[r²SCAN, with independent particles] La11Ir4In9 (Cmmm): extinction coefficient k of the film at 193 nm = 2.03, film refractive index at 193 nm = 0.95, layer thickness d (OD = 3, λ = 193 nm) = 56 nm
[r²SCAN, with independent particles] Pr5Sn3 (No. 140): extinction coefficient k of the film at 193 nm = 2.13, film refractive index at 193 nm = 0.97, layer thickness d (OD = 3, λ = 193 nm) = 53 nm